Within DFT-r2SCAN, D-type dithulium trisulfide is found to have a m_h* at 9° from [10−1] of 0.74 m₀, a hole effective mass along the b axis of 1.0 m₀ and a m_h* at 21° from [101] of 2.2 m₀.
Within DFT-r2SCAN, Sr6Rh2Sn [Immm] is found to have a total spin magnetic moment with spin-orbit coupling of 1.34 μB per formula unit.
Within DFT-r2SCAN, La4MgNi2 [Cc] is found to have a resistivity–mean free path product along the worst axis of 42.3 ×10⁻¹⁶ Ω m².
Within r2SCAN+rVV10, monoclinic Ba2AuGaP [P21/m] is found to have a resistivity–mean free path product along the worst axis of 77.9 ×10⁻¹⁶ Ω m².
Within DFT-r2SCAN, rhombohedral BaAgAuZn [R3m] is found to have an interband part of Im ε(ω) at a photon energy of 3 eV of 4.0 and an interband part of Im ε(ω) at a photon energy of 5 eV of 4.2.
Within DFT-r2SCAN, rhombohedral barium tin tetrafluoride [R-3m] is found to have a nearest-neighbour Sn–F distance of 2.48 Å and a nearest-neighbour Ba–F distance of 2.64 Å.
Within DFT-r2SCAN, YMgSn3 [Pbcm] is found to have an yttrium electric field gradient (V_zz) of 1.12 ×10²¹ V/m², an asymmetry parameter of the electric field gradient at Y of 0.48, a magnesium electric field gradient (V_zz) of 0.91 ×10²¹ V/m², an asymmetry parameter of the electric field gradient at Mg of 0.26, a Mg quadrupolar coupling constant C_Q (absolute value) of 4.38 MHz and a max. NQR freq. (Mg) of 1.30 MHz.
Within DFT-r2SCAN, tetragonal ScPd6Cu [P4/mmm] is found to have an avg. Im ε_inter for λ from 800 to 2500 nm of 39.
Within r2SCAN+rVV10, triclinic C24H12Br2O6 [P-1] is found to have an electron effective mass of 4.20 m₀.
monoclinic CsRb2Sn2F7 [C2/m] was studied in DFT-r2SCAN, where its density-of-states mass of conduction electrons equals 0.78 m₀, its electron effective density of states (Nc) at room temperature equals 1.7e+19 cm⁻³, its E_CB2 − E_CB1 equals 1.36 eV, its hole mass equals 1.5 m₀, its hole density-of-states effective mass equals 1.5 m₀ and its effective valence band density of states (300 K) equals 4.5e+19 cm⁻³.
Within DFT-r2SCAN, orthorhombic TiPd6In5 [Cmmm] is found to have a titanium electric field gradient (V_zz) of 0.78 ×10²¹ V/m², an asymmetry parameter of the electric field gradient at Ti of 0.12, a Ti quadrupolar coupling constant C_Q (absolute value) of 4.64 MHz and a max. NQR freq. (Ti) of 0.993 MHz.
tetragonal TiTa2Nb5 [I4/mmm] was studied in DFT-r2SCAN, where its colour parameter L* equals 75, its colour parameter a* equals 4, its CIELAB b* equals -2 and its chroma C* equals 4.
Within r2SCAN+rVV10, hexagonal TaNbSe4 [P-6m2] is found to have a density-of-states mass of conduction electrons of 3.5 m₀, an electron effective density of states (Nc) at room temperature of 1.6e+20 cm⁻³, an energy separation to the next conduction band of the same spin of 0.06 eV, a hole mass of 1.8 m₀, a hole density-of-states effective mass of 3.5 m₀ and an effective valence band density of states (300 K) of 1.7e+20 cm⁻³.
monoclinic BaCrF7 [P21/c] was studied in r2SCAN+U, where its elastic stiffness constant C11 equals 55.5 GPa, its elastic stiffness constant C12 equals 25.7 GPa, its elastic stiffness constant C13 equals 30.2 GPa, its elastic stiffness constant C22 equals 53.5 GPa, its elastic stiffness constant C23 equals 23.7 GPa and its elastic stiffness constant C33 equals 48.0 GPa.
Within DFT-r2SCAN, cubic Co4RhIr [F-43m] is found to have a cobalt electric field gradient (V_zz) of -5.86 ×10²¹ V/m², an asymmetry parameter of the electric field gradient at Co of 0.00, a Co quadrupolar coupling constant C_Q (absolute value) of 59.5 MHz, a max. NQR freq. (Co) of 12.7 MHz, a rhodium electric field gradient (V_zz) of 0.00 ×10²¹ V/m² and an iridium electric field gradient (V_zz) of 0.00 ×10²¹ V/m².
Within DFT-r2SCAN, ScHfZrIn [P4/nmm] is found to have a mean atoms-in-molecules (AIM) basin volume for Sc of 14.8 Å³, a mean atoms-in-molecules (AIM) basin volume for Hf of 20.9 Å³, a mean atoms-in-molecules (AIM) basin volume for Zr of 23.7 Å³ and a mean atoms-in-molecules (AIM) basin volume for In of 30.1 Å³.